Calculated properties

[DFT-PBEsol] monoclinic W₃Ta₄ (Cm), (010) surface plane, 4.8 Å film: surface energy = 3.56 J/m2
[vdW-DF3-opt1] tetragonal CuNi₂Ti (P4/mmm), (110) surface plane, 4.3 Å film (remark: doubtful: it includes the strain energy of another functional's geometry): surface energy = 1.93 J/m2